| formula | symmetry | method | reflectance (λ = 450 nm) [%] | reflectance (λ = 550 nm) [%] | reflectance (λ = 633 nm) [%] | reflectance (λ = 650 nm) [%] |
|---|---|---|---|---|---|---|
| HfTi₂Ru | No. 123 | r2SCAN | 56 | 53 | 56 | 57 |
| Hf₄C₂TeS | No. 187 | r2SCAN | 36 | 45 | 54 | 55 |
| Mg₃Ag₄Sn₂ | No. 12 | r2SCAN | 67 | 63 | 62 | 62 |
| MgIr2Zn6 | R-3m | r2SCAN | 43 | 43 | 50 | 50 |
| Sr₂InAl | No. 123 | r2SCAN | 67 | 57 | 59 | 60 |
| Cu₈Ga₂Al | No. 12 | r2SCAN | 57 | 60 | 70 | 73 |
| PrAsS | Pnma | r2SCAN | 38 | 41 | 39 | 39 |
| Ru₅Ir₃ | No. 65 | r2SCAN | 75 | 74 | 75 | 75 |
| La₂Ga₃ | No. 64 | r2SCAN | 57 | 61 | 58 | 58 |
| Ti2Pd9Bi | P4/mmm | r2SCAN | 62 | 65 | 63 | 63 |
| BaScSe2 | R-3m | r²SCAN+rVV10 | 16 | 9 | 6 | 6 |
| Zr₂FeRh | No. 123 | r2SCAN | 51 | 54 | 61 | 61 |